First-principles data

crystal	space group	functional	remark	energy of mixing from InTe and InP in the Fm-3m structure [meV/atom]
In4P3Te	#221	TM	doubtful: the cell and its end members may not have kept one structure	83.29